Computed values

BaLaSn2SiP3S12 [P1] by SCAN → E_f -1.0 eV/atom